{"formula": "TiF4 adsorbed on the bare (0001) facet of Co", "case": "adsorbed as the whole molecule, 1.19 per square nanometre", "xc": "r²SCAN+rVV10", "shortest bond from adsorbate Ti to surface Co [Å]": 2.39, "shortest bond from adsorbate F to surface Co [Å]": 2.05, "largest Δr(Ti–F) upon adsorption [Å]": 0.169}
{"formula": "Ti(OMe)4 adsorbed on bare CoSi2(111), ending in a Si-Co-Si trilayer", "case": "adsorbed as the whole molecule, 0.91 per square nanometre", "xc": "r²SCAN+rVV10", "shortest bond from adsorbate Ti to surface Co [Å]": 2.48, "shortest bond from adsorbate O to surface Si [Å]": 1.78, "largest Δr(Ti–O) upon adsorption [Å]": 0.160, "largest Δr(C–O) upon adsorption [Å]": 0.038}